First-principles data

Formula  Symmetry  System  Theory  Remark  Result
SnPb₅S₂Te₄  Pm  Bi_{Pb} center (site 3 of 5), 1 in 10  r2SCAN-L  doubtful: it includes the strain energy of another functional's geometry  ΔE_sub 1.24 eV
Sn₂Zn₃SiO₉  C2  -  r2SCAN  -  electron effective mass m* 0.34 m₀
GaRh₂Hf  P4/mmm  Hf_{Rh}× center, 32-atom cell, from the pure elements  r2SCAN  -  ΔEf 2.20 eV
ordered CdSe₀.₅Te₀.₅  Pmn2₁  -  r2SCAN  -  a-axis length 4.497 Å; lattice constant b 8.994 Å; unit-cell parameter c 6.316 Å
Ga₂Au₂MgSr  P-3m1  (10-10) facet, 3.9 Å film  PBEsol  -  E_vac − EF 3.80 eV
In2AlAs3  P21  neutral As interstitial, 48-atom cell, from the pure elements  r2SCAN  doubtful  ΔEf 3.31 eV
PdCaAs₂  Cmcm  (0 0 1) facet, 4.6 Å film  HSE03  doubtful: it includes the strain energy of another functional's geometry  γ_surf 0.54 J m-2
InGaP2  Cm  (010) surface, 8.0 Å film  HSE06  -  CBM depth below vacuum 3.78 eV
Mo₃WSe₆Te₂  P-6m2  Xeᵢ× center, 36-atom cell  DD-RSH-CAM  -  calculated largest gap near EF 0.613 eV; calculated E_LUMO − E_HOMO 0.613 eV
Ti₃VC₃N  R3m  -  PET-OMAD-S (machine-learned potential)  without LO-TO splitting  highest-frequency Γ mode without LO–TO splitting 718 cm-1
Mg8LaSb6  R-3  (10-11) surface, 13.3 Å film  WC  -  E_vac − EF 3.67 eV
Au₇Pd₂Ca₃  C2/m  -  r2SCAN  -  V/N 20.3 Å³/atom